Simulation summary

r2SCAN meta-GGA run on Ga₂InSe₂Te, isolated sheet, +3% uniaxial strain in its plane, at right angles to a shortest lattice vector finished: in-plane lateral strain = -0.635 %
r2SCAN meta-GGA run on BiSb₃SeTe₅, isolated sheet, +2% uniaxial strain in its plane, at right angles to a shortest lattice vector finished: in-plane lateral strain = -0.440 %
r2SCAN meta-GGA run on WMo2ReS8, sheet, -1% uniaxial strain along a shortest lattice vector finished: in-plane lateral strain = 0.369 %
r2SCAN meta-GGA run on ordered NbS₁.₅Te₀.₅, isolated sheet, +0.8% uniaxial strain along a shortest lattice vector finished: in-plane lateral strain = -0.227 %
r2SCAN meta-GGA run on ZrSnSSe3, sheet, +2% uniaxial strain in its plane, at right angles to a shortest lattice vector finished: in-plane lateral strain = -0.404 %
HSE06 hybrid DFT run on GaB3N2P2, sheet, +2% uniaxial strain in its plane, at right angles to a shortest lattice vector finished: in-plane lateral strain = -0.293 %
HSE06 hybrid DFT run on MoS₃SeW, isolated sheet, -1% uniaxial strain in its plane, at right angles to a shortest lattice vector finished: in-plane lateral strain = 0.233 %